Crystal & Symmetry & System & Method & Remark & Result \\
\hline
CuAu-I ordered In$_{0.5}$Ga$_{0.5}$As & #115 & vacancy on the In sublattice adjacent to an interstitial H atom, In and Ga in alternate (001) planes (the real alloy is mostly random), charge -2, atom: As with 2 Ga at 2.44 to 2.45 Å and 1 In at 2.61 Å, 2.3 Å from the defect & r2SCAN ΔSCF & such values missed their lab check; one k-point can split like atoms by about 0.3 eV & ΔBE(As 3d) vs. defect-free bulk -0.92 eV; As 3d initial-state CLS vs. defect-free bulk -0.91 eV; final-state contribution to the As 3d core-level shift relative to the perfect crystal -0.01 eV \\
alpha-quartz silicon(IV) oxide & - & C replacing Si adjacent to an interstitial Cu atom, charge 0, spin 1/2, about C2 symmetry, nucleus: Si with 4 O at 1.58 to 1.63 Å, 3.09 Å from the atom with the most spin, mean of 2 alike & DD-PBE0 on HSE06 geometries & - & spin-up minus spin-down electron count in the atom's Voronoi cell 0.002 electrons \\
4H-carborundum & - & interstitial Fe atom & DFT-HSE06 & a lower state may be missing; this method missed its lab check on levels & zero-phonon energy for hole capture at a centre of charge 0 2.05 eV; relaxation energy E$_{rel}$ (hole capture, initial charge 0) 0.70 eV; luminescence band maximum for radiative capture of a hole by the defect with charge 0 1.35 eV; emission FWHM at room temperature for hole capture in charge state 0 0.54 eV \\
anatase TiO$_2$ co-doped with 1 Zn and 2 Sb on Ti sites per 8 formula units & - & lowest in energy of the arrangements tried, relaxed to σ$_{ij}$ = 0, P2 space group, ideal anatase frame with a ≤ b, one domain, fixed-strain response at 0 K & DFT (LDA) & the same calculation in r2SCAN+rVV10 missed its lab check & avg. static dielectric constant κ 24.7; static k-value in the a direction 27.6; zero-frequency dielectric constant for E ∥ b 27.6; static k value in the c direction 18.8 \\
clean Si(001)-2×1, strained by −3.0% in its plane & - & reaction Sb (adatom) + Si (top layer) → Sb (top layer) + Si (adatom) (an adatom's exchange into the top layer), 2.22 nm² cell & transition-state theory on RPBE//r2SCAN+rVV10 & not checked against measurements & lg(k/s⁻¹) at 400 °C 5.2; lg(k/s⁻¹) at 600 °C 7.0; lg(k/s⁻¹) at 800 °C 8.1; lg(k/s⁻¹) at 1000 °C 8.9 \\
Si(110) with a full monolayer of H in on-top sites & - & band of the antisymmetric Hf-Cl stretch of Cl bonded to Hf (2 modes per cell) at the reacting site after the step Si-H* + HfCl4 → Si-HfCl3* + HCl, cell covering 1.3 square nanometres & rev-vdW-DF2 & the product may have lower forms & ω$_{harm}$ (intensity-weighted mean) 384 cm-1 \\
N$_2$H$_4$(ads) on F-precovered Ir(111) with an F areal density of 13.6 × 10^14 cm⁻² & - & 1.03 nm² of surface per periodic cell & rev-vdW-DF2 & - & shortest N-Ir distance (adsorbate N, surface Ir) 2.12 angstrom; intra-adsorbate N–H bond length 1.04 angstrom; intra-adsorbate N–N bond length 1.48 angstrom \\
initially bare AlN(10-10), after adsorbing 3.2 HBr per nm² & - & removal of one surface atom as AlBr3(g), 0.93 nm² cell & rev-vdW-DF2//r2SCAN+rVV10 & not checked against measurements; an upper bound & minimum removal energy over the sites sampled, any ligands coming from the surface 7.16 eV \\